Q: What does DFT-PBE give for Mg2Zn3O5 [R3m]?
A: The calculated widest gap near the Fermi level is 1.310 eV and the calculated gap between filled and empty levels is 1.310 eV.
As measured, Zn0.6Mg0.4O (alloy, wurtzite, P63mc) has an optical gap of 4.35 eV (film, 298 K, approximate, excitonic absorption edge, barrier layers, optical transmittance).